Simulation summary

Compound, Space group, Case, Method, Remark, Result
TaHfS2Se2, "C2/m, No. 12", "Br dopant on a S site (Br_S), 1 of 12 replaced", rVV10, -, substitution energy E_sub -0.20 eV
AuPO4, "C2/c, No. 15", "Se dopant on an O site (Se_O) (site 2 of 2), dopant: Se, 12.5%", GGA-PBEsol, doubtful, lattice parameter c 7.634 Å
Hf3S4Se2, "P31m, No. 157", "free-standing 2D crystal, 2 layers thick", rev-vdW-DF2, -, calculated band gap 1.02 eV
GaSc3YN5, "Imm2, No. 44", -, r²SCAN, -, average volume per atom 11.8 A^3/atom
fergusonite YNbO4, C2/c, "Sc substituting for Nb, 1 in 4", r²SCAN, -, substitution energy E_sub 3.66 eV
Mg2TiGa, P4/mmm, "neutral Ti vacancy, 32-atom cell", LDA, -, DOS within ~0.4 eV of EF 0.591 states/eV per atom
PtSnO4, "C2/m, No. 12", "free-standing 2D crystal, 1-layer slab", sX-LDA, -, conduction band minimum below the vacuum level 5.54 eV
Zn3SSeTe, "Pm, No. 6", -, r²SCAN+rVV10+SOC, -, calculated widest band gap in the vicinity of the Fermi level 1.335 eV; calculated energy of the lowest unoccupied state relative to the highest occupied state 1.335 eV
In2B5N7, "Cm, No. 8", "Si dopant on a B site (Si_B) (site 4 of 5), 1 of 15 replaced", GGA-PBEsol, doubtful, substitution energy E_sub 0.35 eV
CsCl-type CoSi, Pm-3m, "In substituting for Co, 1 in 16", GGA-PBEsol, -, DOS within ~0.4 eV of EF 0.741 states/eV per atom; spin polarisation of the electronic states near the Fermi level -20.94 %; total spin magnetic moment of the cell 4.438 μ_B; maximum spin magnetic moment on a single atom 0.484 μ_B
In9Zr2, "P-3, No. 147", "neutral In vacancy (V_In) (11-fold site), calculated in a cell of 33 atoms", GGA-PBEsol, -, DOS within ~0.4 eV of EF 0.413 states/eV per atom
Hf4CuS8, I-4m2, "neutral S vacancy (4-fold site), 26-atom cell, from the pure elements", SevenNet-l3i5 (machine-learned potential), -, defect formation enthalpy ΔHf 3.81 eV
Ni2Pt2Ru3IrSi8, "Cm, No. 8", -, r²SCAN, -, theoretical density 9.739 g/cm^3; average distance from each atom to its closest neighbor 2.391 Å; cell parameter a 11.71 Å; lattice constant b 6.966 Å; lattice parameter c 5.962 Å; β (conventional cell) 120.6 deg
ordered Hf0.5Zr0.5S2, "Cm, No. 8", -, r²SCAN+D3(BJ), -, formation enthalpy -1.88 eV per atom
Al11Co, "P-3m1, No. 164", "Pt dopant on a Co site (Pt_Co), 1 of 4 replaced", r²SCAN, doubtful, total spin magnetic moment of the cell 2.7 μ_B
HgSnCs2Br6, "R-3, No. 148", "neutral Hg on the Cs site (Hg_Cs), relative to the pure elements, supercell of 30 atoms", SOGGA, doubtful: it includes the strain energy of another functional's geometry, defect formation enthalpy ΔHf 4.09 eV
SnZrS3Se, "Pmn21, No. 31", "free-standing 2D crystal, 5 layers thick", HSE06+D3, -, average distance from each atom to its closest neighbor 2.566 Å; vertical distance between the top and bottom atoms 27.85 Å; mean interlayer distance 6.194 Å
Sn2Ti2TaSe10, "P3m1, No. 156", -, r²SCAN+D3(BJ)+SOC, -, DOS within ~0.4 eV of EF 0.295 states/eV per atom
NiRh5 (110) surface, "P4/mmm, No. 123", slab thickness = 5.7 Å, r²SCAN, -, average distance from each atom to its closest neighbor 2.555 Å; z_max − z_min of the slab's atomic positions 3.660 Å; shortest nearest-neighbor distance 2.462 Å
Co9Nb2Ta (0001) surface, "R-3m, No. 166", slab thickness = 12.3 Å, GGA-PBEsol, -, DOS within ~0.2 eV of EF 0.975 states/eV per atom; spin polarisation of the electronic states near the Fermi level -30.03 %; maximum spin magnetic moment on a single atom 1.067 μ_B
ordered MoSe1.5Te0.5, -, free-standing 2D crystal, HSE, doubtful, E_vac − E_VBM 5.89 eV
Al3Rh, "P63/mmc, No. 194", "Ni dopant on an Al site (Ni_Al) (3-fold site), 1 of 24 replaced", HSE, -, DOS within ~0.4 eV of EF 0.156 states/eV per atom
Mo5Nb6Ge (001) surface, "Immm, No. 71", slab thickness = 13.5 Å, GGA-PBEsol, -, calculated band gap 0.00 eV
Zr4CO, "P2/m, No. 10", "neutral Zr vacancy (V_Zr) (next to 1 C and 2 O), relative to the pure elements, supercell of 24 atoms", GGA-PBEsol, -, defect formation enthalpy ΔHf 3.15 eV
GaPdY2, "P21/m, No. 11", -, HSE, -, DOS within ~0.4 eV of EF 0.518 states/eV per atom
ordered Mg2SeI0.5Br1.5, "Cm, No. 8", -, r²SCAN+D3(BJ), -, average distance d_avg from I to the 3 nearest atoms 2.858 Å; average distance d_avg from Br to the 3 nearest atoms 2.677 Å
CuPdV2, "P4/mmm, No. 123", "Ag dopant on a Cu site (Ag_Cu), 1 of 8 replaced", rMS-RPBEl, doubtful: it includes the strain energy of another functional's geometry, substitution energy E_sub 0.79 eV
V3Ti (001) surface, "Cmcm, No. 63", slab thickness = 8.4 Å, r²SCAN, -, DOS within ~0.2 eV of EF 1.403 states/eV per atom
Al3Ga2InP6, "P-4m2, No. 115", "neutral Ga on the Al site (Ga_Al) (site 1 of 2), relative to the pure elements, supercell of 24 atoms", r²SCAN+D3(BJ)-ATM, -, defect formation enthalpy ΔHf 0.42 eV
Sn2In6Ag3Au5, "Pmm2, No. 25", "neutral Au on the In site (Au_In) (site 4 of 4), relative to the pure elements, supercell of 32 atoms", PET-OMAD-S (machine-learned potential), -, defect formation enthalpy ΔHf 0.50 eV
Pb3Mg2S3Se2, "R-3m, No. 166", -, GGA-PBEsol, without LO-TO splitting, top zone-centre optical mode 294 1/cm
Al4ScY3O12, "Pm, No. 6", -, GGA-PBEsol, -, "⟨ε∞⟩ 4.234; n_avg (long-wavelength limit, mean over directions) 2.058"